Crystal & Symmetry & Method & Result \\
\hline
SrGeOsO5 & No. 15 & r2SCAN & net magnetization 0.00 μB per atom \\
Na2BeS2 & No. 72 & r2SCAN+rVV10 & ΔEf -1.29 eV atom⁻¹ \\